r2SCAN meta-GGA predicts that the (001) surface plane of calcium tetraboride (CaB₄) [No. 127] (terminated by 2 Ca over B and, on the other side, terminated by B over 6 B) has a mean surface excess energy per unit area of 2.21 J m⁻² and a mean direction-averaged surface stress (tensile positive) of -0.8 N/m.
r2SCAN meta-GGA gives the (001) surface of Mo5B2P [I4/mcm] (ending in P over 2 Mo and, on the other side, ending in 2 Mo over MoB2) a mean surface excess energy per unit area of 2.42 J m⁻² and a mean direction-averaged surface stress (tensile positive) of 0.8 N/m.